Simulation summary

r2SCAN run on amorphous InGaZnO4 quenched at 270 K/ps, O atom (bonded to 1 In and 3 Zn; 3.35 Å from the defect) at interstitial H (charge -1; as H on metal; nearest metals In at 1.9 Å, In at 1.9 Å, Zn at 2.9 Å, Ga at 3.1 Å and Zn at 3.7 Å) (remark: not checked against measurements; a learned potential made the glass; usually not the lowest form at this charge; without the cell's charged background, about 0.2 eV higher per unit of positive charge; with the core hole its sign may differ) finished: initial-state O 1s binding-energy shift (relative to its element's mean in the defect-free film) = -0.14 eV, initial-state O 1s binding-energy shift (relative to the same atom without the defect) = -0.09 eV